DFT results

Ag2ZrCl6 [P42/mnm] / HSE06 / computed least direct gap 3.42 eV
ZnPtIr<sub>2</sub>Ti<sub>2</sub> [C2/m] / PBEsol / formation energy -0.78 eV per atom